Calculations on Sr4MgIn [P4/mmm] with r²SCAN yield a bare plasma frequency ωpl of 2.97 eV, a Fermi velocity vF (rms) of 5.20 ×10⁵ m/s, a resistivity–mean free path product (ρλ) of 31.2 ×10⁻¹⁶ Ω m², a minimum plasma frequency of 1.88 eV, a highest plasma frequency ωp in any direction of 3.39 eV and a figure of merit ρλ along the optimal transport axis of 24.8 ×10⁻¹⁶ Ω m².